Simulation summary

We ran r2SCAN meta-GGA on Ti6C2O3N in C2/m and found that its absorption of a small sphere in water (400 to 700 nm) is 39 μm²/μm³ and its absorption of a small sphere in water (700 to 1350 nm) is 3.8 μm²/μm³.
When orthorhombic Sc2RuPtGa4 in Amm2, No. 38 is calculated with r2SCAN meta-GGA, the absorption of a small sphere in water (400 to 700 nm) is 16 μm²/μm³ and the absorption of a small sphere in water (700 to 1350 nm) is 5.9 μm²/μm³.
We ran r2SCAN meta-GGA on cubic Ba3Ir4Sn4 in I-43m, No. 217 and found that its absorption of a small sphere in water (400 to 700 nm) is 14 μm²/μm³ and its absorption of a small sphere in water (700 to 1350 nm) is 5.9 μm²/μm³.
We ran r2SCAN meta-GGA on monoclinic Y3Pd4Zn7 in C2/m, No. 12 and found that its absorption of a small sphere in water (400 to 700 nm) is 24 μm²/μm³ and its absorption of a small sphere in water (700 to 1350 nm) is 4.1 μm²/μm³.
When hexagonal BaAg6Sn4 in P-6m2, No. 187 is calculated with r2SCAN meta-GGA, the absorption of a small sphere in water (400 to 700 nm) is 21 μm²/μm³ and the absorption of a small sphere in water (700 to 1350 nm) is 3.6 μm²/μm³.
When tetragonal Zr12IrIn3 in P4/mmm, No. 123 is calculated with r2SCAN meta-GGA, the absorption of a small sphere in water (400 to 700 nm) is 16 μm²/μm³ and the absorption of a small sphere in water (700 to 1350 nm) is 4.2 μm²/μm³.
We ran r2SCAN meta-GGA on rhombohedral Y8PtSe3S4 in R-3m, No. 166 and found that its absorption of a small sphere in water (400 to 700 nm) is 34 μm²/μm³ and its absorption of a small sphere in water (700 to 1350 nm) is 10 μm²/μm³.
We ran r2SCAN meta-GGA on tetragonal Hf2In in I4/mmm, No. 139 and found that its absorption of a small sphere in water (400 to 700 nm) is 12 μm²/μm³ and its absorption of a small sphere in water (700 to 1350 nm) is 4.8 μm²/μm³.
We ran r2SCAN meta-GGA on Y2RhAl4Ge2 in I4/mmm and found that its absorption of a small sphere in water (400 to 700 nm) is 12 μm²/μm³ and its absorption of a small sphere in water (700 to 1350 nm) is 6.0 μm²/μm³.
When hexagonal YNiP in P63/mmc, No. 194 is calculated with r2SCAN meta-GGA, the absorption of a small sphere in water (400 to 700 nm) is 21 μm²/μm³ and the absorption of a small sphere in water (700 to 1350 nm) is 8.0 μm²/μm³.
We ran r2SCAN+rVV10 on orthorhombic PtTe2 in Pnma, No. 62 and found that its absorption of a small sphere in water (400 to 700 nm) is 14 μm²/μm³ and its absorption of a small sphere in water (700 to 1350 nm) is 4.3 μm²/μm³.
When monoclinic BaAuZn11 in C2/m, No. 12 is calculated with r2SCAN meta-GGA, the absorption of a small sphere in water (400 to 700 nm) is 10 μm²/μm³ and the absorption of a small sphere in water (700 to 1350 nm) is 2.6 μm²/μm³.